Calculations on the SiS2(110)/CuCrO2(11-20) interface with r2SCAN+rVV10 yield an ideal work of separation of 0.472 J m⁻², a minimum interfacial distance of 2.46 angstrom and a dipole potential step across the interface of -0.568 eV.
With r2SCAN+rVV10, we obtain for the VP(10-10)/ZrN(100) interface an ideal work of separation of 1.95 J m⁻², a minimum interfacial distance of 2.69 angstrom and a Φ(VP) − Φ(ZrN) of 2.68 eV.
Calculations on the Cu2CdSiS4(010)/Te3SeO8(001) interface with r2SCAN+rVV10 yield an ideal work of separation of 0.334 J m⁻², a minimum interfacial distance of 2.21 angstrom and a dipole potential step across the interface of 0.795 eV.
With r2SCAN+rVV10, we obtain for I4/mmm NbPd3(112) on Pnma LaFeO3(110) (remark: this method failed a lab check: work of separation) an ideal work of separation of 2.08 J m⁻².
With r2SCAN+rVV10, we obtain for P4/nmm SrTiN2(001) on F-43m ZnS(110), fit 2 an ideal work of separation of 0.594 J m⁻², a minimum interfacial distance of 1.96 angstrom and a dipole potential step across the interface of -1.82 eV.
With r2SCAN+rVV10, we obtain for the SrAs(10-10)/BaSnO3(100) interface an ideal work of separation of 2.05 J m⁻², a minimum interfacial distance of 2.45 angstrom and a dipole potential step across the interface of -0.942 eV.
Calculations on the CoSi(100)/Cr(100) interface with r2SCAN+rVV10 yield an ideal work of separation of 4.21 J m⁻², a minimum interfacial distance of 2.35 angstrom and a Φ(CoSi) − Φ(Cr) of 0.806 eV.
With r2SCAN+rVV10, we obtain for the Cu(111)/Ag5SbS4(010) interface (remark: this method failed a lab check: work of separation) an ideal work of separation of 1.55 J m⁻².
Calculations on the LiBr(100)/cubic CdS(100) interface with r2SCAN+rVV10 yield an ideal work of separation of 0.341 J m⁻², a minimum interfacial distance of 2.52 angstrom and a dipole potential step across the interface of 0.199 eV.
Calculations on Fm-3m LaTe(100) on I-4 Ni3P(110) with r2SCAN+rVV10 yield an ideal work of separation of 1.90 J m⁻², a minimum interfacial distance of 2.49 angstrom and a Φ(LaTe) − Φ(Ni3P) of -1.92 eV.
With r2SCAN+rVV10, we obtain for Pnnm NiSb2(010) on Fm-3m Pd(100) an ideal work of separation of 2.96 J m⁻², a minimum interfacial distance of 2.49 angstrom and a Φ(NiSb2) − Φ(Pd) of -0.534 eV.
With r2SCAN+rVV10, we obtain for the 4H SiC(11-20)/GeAsSe(001) interface an ideal work of separation of 1.01 J m⁻², a minimum interfacial distance of 2.06 angstrom and a dipole potential step across the interface of 0.625 eV.
Calculations on the Rh(100)/Ba4As2O(001) interface with r2SCAN+rVV10 (remark: this method failed a lab check: work of separation) yield an ideal work of separation of 1.73 J m⁻².
Calculations on the ScSi(010)/Cu3NbS4(110) interface with r2SCAN+rVV10 (remark: this method failed a lab check: work of separation) yield an ideal work of separation of 1.30 J m⁻².
With r2SCAN+rVV10, we obtain for P6/mmm FeSn(0001) on R-3m Bi(0001) an ideal work of separation of 1.26 J m⁻², a minimum interfacial distance of 2.84 angstrom and a Φ(FeSn) − Φ(Bi) of 0.685 eV.
With r2SCAN+rVV10, we obtain for Fm-3m Pt(100) on Pnma SrRuO3(010) an ideal work of separation of 2.50 J m⁻², a minimum interfacial distance of 2.01 angstrom and a Φ(Pt) − Φ(SrRuO3) of 1.05 eV.
With r2SCAN+rVV10, we obtain for the Ag(110)/Mn5Ge3(10-10) interface an ideal work of separation of 2.22 J m⁻², a minimum interfacial distance of 2.59 angstrom and a Φ(Ag) − Φ(Mn5Ge3) of -0.609 eV.
With r2SCAN+rVV10, we obtain for the GeSe(001)/Y3TaO7(100) interface an ideal work of separation of 1.11 J m⁻², a minimum interfacial distance of 1.87 angstrom and a dipole potential step across the interface of 2.62 eV.
Calculations on P42/mnm TiO2(100) on Cmc21 Mg2PN3(100) with r2SCAN+rVV10 yield an ideal work of separation of 0.850 J m⁻², a minimum interfacial distance of 2.08 angstrom and a dipole potential step across the interface of 1.97 eV.
With r2SCAN+rVV10, we obtain for the NdZn(110)/TiC(100) interface an ideal work of separation of 2.44 J m⁻², a minimum interfacial distance of 2.05 angstrom and a Φ(NdZn) − Φ(TiC) of -1.27 eV.
Calculations on the CuAlTe2(001)/HfSiO4(110) interface with r2SCAN+rVV10 yield an ideal work of separation of 0.123 J m⁻², a minimum interfacial distance of 3.31 angstrom and a dipole potential step across the interface of -0.0341 eV.
With r2SCAN+rVV10, we obtain for the AlAs(100)/BaSnO3(100) interface, fit 3 an ideal work of separation of 2.24 J m⁻², a minimum interfacial distance of 1.82 angstrom and a dipole potential step across the interface of 1.68 eV.
Calculations on the NbGa3(112)/YTaO4(001) interface with r2SCAN+rVV10 (remark: this method failed a lab check: work of separation) yield an ideal work of separation of 1.31 J m⁻².
Calculations on a CuAu(101) coating on N-terminated ε-Fe2N-type Ta2N(−12−11) with r2SCAN+rVV10 yield an ideal work of separation of 2.63 J m⁻², an interfacial work of adhesion (bounded above by 2γ of the metal) of 2.63 J m⁻², an angle of contact of 29.3 degrees and an equilibrium interface separation deq of 1.49 angstrom.
Calculations on the Ge(100)/In2S3(001) interface with r2SCAN+rVV10 yield an ideal work of separation of 0.711 J m⁻², a minimum interfacial distance of 2.31 angstrom and a dipole potential step across the interface of -0.249 eV.
Calculations on Pmc21 InGaN2(010) [wurtzite (10-10)] on P63/mmc WSe2(0001) with r2SCAN+rVV10 yield an ideal work of separation of 0.601 J m⁻², a minimum interfacial distance of 2.88 angstrom and a dipole potential step across the interface of 0.670 eV.
Calculations on the RbN3(112)/MoSe2(0001) interface with r2SCAN+rVV10 yield an ideal work of separation of 0.264 J m⁻², a minimum interfacial distance of 3.31 angstrom and a dipole potential step across the interface of -0.503 eV.
With r2SCAN+rVV10, we obtain for P6/mmm LaZn5(11-21) on Pm-3m TiRu(100) an ideal work of separation of 3.79 J m⁻², a minimum interfacial distance of 2.54 angstrom and a Φ(LaZn5) − Φ(TiRu) of -0.0571 eV.
Calculations on the Co2MnSi(110)/ErMg(110) interface with r2SCAN+rVV10 yield an ideal work of separation of 3.56 J m⁻², a minimum interfacial distance of 2.71 angstrom and a Φ(Co2MnSi) − Φ(ErMg) of 0.883 eV.
Calculations on the SrO(100)/BeO(10-10) interface with r2SCAN+rVV10 yield an ideal work of separation of 0.766 J m⁻², a minimum interfacial distance of 1.63 angstrom and a dipole potential step across the interface of -2.06 eV.
Calculations on the tetragonal YSi2(001)/CuAu3(100) interface with r2SCAN+rVV10 yield an ideal work of separation of 3.32 J m⁻², a minimum interfacial distance of 2.41 angstrom and a Φ(YSi2) − Φ(CuAu3) of -0.473 eV.
Calculations on Pb(001) on TiO2(001) (anatase structure) with r2SCAN+rVV10 (remark: this method failed a lab check: a work of adhesion's change between two substrates) yield an ideal work of separation of 0.550 J m⁻², an interfacial work of adhesion (bounded above by 2γ of the metal) of 0.547 J m⁻² and an angle of contact of 80.0 degrees.